Simulation summary

| Crystal | Symmetry | Case | Method | E_surf [J m⁻²] |
|---|---|---|---|---|
| Zn2Ag4Zr3 | Cccm | (1 5 0) slab | r²SCAN+rVV10 | 2.0 |